1. an isolated pair of neutral Co and Cs atoms, lowest electronic state found, head-on collision, by centre-of-mass energy: scalar-relativistic MP2 (remark: not checked against measurements; less sure, as one determinant describes the pair poorly; far from CCSD(T), as second order isn't enough) distance of closest approach r_0 at E = 1 eV 1.867 Å, distance of closest approach r_0 at E = 3 eV 1.725 Å
2. isolated neutral Ga–Tc atom pair, lowest electronic state found, head-on collision, vs. center-of-mass energy: scalar-relativistic r2SCAN (remark: not checked against measurements) distance of closest approach r_0 at E = 300 eV 0.837 Å, distance of closest approach r_0 at E = 1000 eV 0.613 Å, distance of closest approach r_0 at E = 3000 eV 0.4401 Å
3. an isolated pair of neutral He and Lu atoms, lowest electronic state found, head-on collision, by centre-of-mass energy: scalar-relativistic LDA (remark: not checked against measurements) distance of closest approach r_0 at E = 1 eV 1.708 Å, distance of closest approach r_0 at E = 3 eV 1.458 Å, distance of closest approach r_0 at E = 10 eV 1.183 Å, distance of closest approach r_0 at E = 30 eV 0.922 Å, distance of closest approach r_0 at E = 100 eV 0.658 Å, distance of closest approach r_0 at E = 300 eV 0.4648 Å
4. isolated neutral Co–As atom pair, lowest electronic state found, head-on collision, vs. center-of-mass energy: scalar-relativistic r2SCAN (remark: not checked against measurements) distance of closest approach r_0 at E = 300 eV 0.782 Å, distance of closest approach r_0 at E = 1000 eV 0.555 Å, distance of closest approach r_0 at E = 3000 eV 0.3894 Å